Simulation summary

compound  space group  theory  result
KClF6  R-3m, No. 166  PET-MAD-S 1.6 (machine-learned potential)  lowest optical phonon at the zone centre (negative if imaginary) -54.99 cm⁻¹
PbTe2  I4/mcm  DFT (r2SCAN)  elastic constant C33 54.73 GPa; elastic constant C44 19.86 GPa; Poisson's ratio (Hill average) 0.329; longitudinal speed of sound in a polycrystal 2.852 km/s; transverse speed of sound in a polycrystal 1.440 km/s; elastic Debye temperature 149.0 K